Calculated properties

Formula  Case  Method  Remark  ΔG(INT) vs. separated reactants (adduct, 25 °C) [kJ mol⁻¹]
the aqueous cleavage of the Si-Si bond of SiH2(SiH3)-SiH3 (a cluster model of silicon) by HF  1 further explicit water, etchant at 1 mol/L, associative path  LC-ωPBE-D3(BJ)/SMD//B3LYP-D4  this method missed its lab check; a structure keeps a stray imaginary mode  146.1